According to DFT (r2SCAN), a Zn atom (bonded to 4 O; 3.92 Å from the defect) at interstitial H (charge -1; as a hydroxyl; nearest metals Ga at 2.2 Å, Ga at 2.5 Å, Zn at 2.6 Å, Zn at 2.6 Å and Zn at 2.9 Å) in a-Ga-Zn-O (cation ratio Ga:Zn = 1:5) (remark: not checked against measurements; a learned potential made the glass; it may ionize in a larger cell; metals trap two of the electrons, and in HSE06 such forms are almost never as stable as charge +1; without the cell's charged background, about 0.2 eV higher per unit of positive charge; with the core hole its sign may differ) has a ΔE_B(Zn 1s, initial state) with respect to the pristine-film Zn average of 0.01 eV and an initial-state contribution to the Zn 1s binding energy shift, referenced to the same atom with no defect present of -0.01 eV.